Calculations on Li2CdSiO4 (Pmn21) with r2SCAN yield a hole polaron level depth (ε_pol − E_VBM) of 1.82 eV and a self-trapping energy E_ST of a hole of 0.58 eV. Calculations on orthorhombic BaIn2O4 (Pnma) with r2SCAN yield a net spin moment of 0.00 μB per atom.